Computed values

* ZnAl2B6 in P6/mmm, P6/mmm order with 42% unlike pairs: HSE12s (remark: doubtful: it includes the strain energy of another functional's geometry) energy relative to the P6/mmm ordering with 50% unlike pairs -4.675 meV atom⁻¹